Calculated properties

tetragonal LaPt2B2C (I4/mmm, #139), Ge incorporated on the C sublattice, 1 in 5 by SOGGA (remark: doubtful: it includes the strain energy of another functional's geometry) -> substitution energy 2.25 eV
cubic intermetallic NbPtCu4 (F-43m, #216), Zn incorporated on the Cu sublattice, 1 in 16 by HSE06 -> substitution energy -0.26 eV
tetragonal Ba2YO3F (P4/nmm, #129), Rb incorporated on the Ba sublattice (5-fold site), 1 in 8 by LDA (remark: doubtful: it includes the strain energy of another functional's geometry) -> substitution energy 4.16 eV
trigonal Na3InCl6, Br incorporated on the Cl sublattice, 1 in 24 by PBEsol -> substitution energy 0.35 eV
YbNi5 (P6/mmm), Co substituting for Ni (8-fold site), 1 in 30 by r2SCAN (remark: doubtful: it includes the strain energy of another functional's geometry) -> substitution energy 0.25 eV
tetragonal intermetallic Ag3Cu2 (P4/mmm, #123), Pd incorporated on the Ag sublattice (next to 12 Ag), 1 in 24 by PBEsol -> substitution energy -0.21 eV
PuBr3 (Cmcm), Cd substituting for Pu, 1 in 6 by r2SCAN-L (remark: doubtful: it includes the strain energy of another functional's geometry) -> substitution energy 4.21 eV
tetragonal ordered ScP0.5As0.5 (P4/mmm, #123), Sb incorporated on the As sublattice, 1 in 8 by PBEsol -> substitution energy 1.38 eV
L12 AuCu3, Ta incorporated on the Cu sublattice, 1 in 24 by PBEsol -> substitution energy 0.86 eV
PdAg3 (P63/mmc), Li substituting for Ag, 1 in 18 by AM05 (remark: doubtful: it includes the strain energy of another functional's geometry) -> substitution energy -0.61 eV
tetragonal intermetallic AuCu2In (I-4m2, #119), Pt incorporated on the Au sublattice, 1 in 9 by r2SCAN+SOC (remark: doubtful: it includes the strain energy of another functional's geometry) -> substitution energy -0.61 eV
AgIn3P2Se2 (P-4m2), Pb substituting for In (next to 4 P), 1 in 12 by optB88-vdW (remark: doubtful: it includes the strain energy of another functional's geometry) -> substitution energy 1.31 eV
fluorite-type PtSn2, W incorporated on the Pt sublattice, 1 in 8 by r2SCAN (remark: doubtful) -> substitution energy 3.25 eV
AlB2-type ScB2, Ca incorporated on the Sc sublattice, 1 in 8 by r2SCAN+D3(BJ)-ATM -> substitution energy 2.75 eV
Cd5Hg3S4Se4 (R3m), Cl substituting for Se (site 2 of 4), 1 in 12 by PET-MAD-S 1.6 (machine-learned potential) -> substitution energy -0.62 eV
cubic intermetallic Y2IrNi (Fm-3m, #225), Ca incorporated on the Y sublattice, 1 in 16 by r2SCAN -> substitution energy 0.88 eV
tetragonal Ga4GeSb2Te (I-42m, #121), In incorporated on the Ga sublattice, 1 in 16 by r2SCAN -> substitution energy 0.11 eV
monoclinic ZrO2 (P21/c), Si substituting for O (3-fold site), 1 in 16 by r2SCAN+D3(BJ) -> substitution energy 9.71 eV
tetragonal intermetallic CaZnIn5 (P4/mmm, #123), Ga incorporated on the In sublattice (12-fold site), 1 in 20 by PBEsol -> substitution energy 0.17 eV
triclinic Sr2B2S5 (P1, #1), P incorporated on the S sublattice (site 5 of 5), 1 in 20 by BEEF-vdW (remark: doubtful: it includes the strain energy of another functional's geometry) -> substitution energy 2.69 eV
YGe (Pnma), In substituting for Ge, 1 in 16 by PET-OMAD-S (machine-learned potential) -> substitution energy 1.05 eV
trigonal SrSn2Se3 (strontium tin selenide) (P-3m1, #164), As incorporated on the Se sublattice (next to 6 Sn), 1 in 12 by HSE06 (remark: doubtful: it includes the strain energy of another functional's geometry) -> substitution energy 1.54 eV
Li2AgInCl6 (R3), Hg substituting for In, 1 in 4 by r2SCAN+rVV10 (remark: doubtful: it includes the strain energy of another functional's geometry) -> substitution energy 3.32 eV
triclinic Al5NAs3Sb (P1, #1), Si incorporated on the Sb sublattice, 1 in 4 by LDA (remark: doubtful: it includes the strain energy of another functional's geometry) -> substitution energy 0.64 eV
cubic intermetallic Ti6Ir7Al16 (Fm-3m, #225), Ta incorporated on the Ti sublattice, 1 in 6 by PET-MAD-S 1.6 (machine-learned potential) -> substitution energy 0.35 eV
tetragonal intermetallic CaSc2Pt3 (P4/mmm, #123), Y incorporated on the Ca sublattice, 1 in 4 by HSE06 -> substitution energy -0.66 eV
6R-TaS2, Bi incorporated on the S sublattice (site 4 of 4), 1 in 16 by r2SCAN+D3(BJ)+SOC (remark: doubtful: it includes the strain energy of another functional's geometry) -> substitution energy 2.32 eV
pyrochlore Ca2Ta2O7, Ge incorporated on the O sublattice (next to 4 Ca), 1 in 28 by r2SCAN+rVV10 (remark: doubtful: it includes the strain energy of another functional's geometry) -> substitution energy 10.18 eV
rhombohedral In7P6As (R3m, #160), Pb incorporated on the In sublattice (site 2 of 7), 1 in 21 by r2SCAN+rVV10 (remark: doubtful: it includes the strain energy of another functional's geometry) -> substitution energy 1.64 eV
delta′-NbN (P63/mmc), As substituting for N, 1 in 18 by r2SCAN -> substitution energy 5.62 eV
tetragonal intermetallic PdCuZn2 (P4/mmm, #123), Ag incorporated on the Pd sublattice, 1 in 8 by HSE06 -> substitution energy 1.62 eV
HfIn2 (P4/mmm), Sn substituting for In, 1 in 16 by r2SCAN -> substitution energy -0.28 eV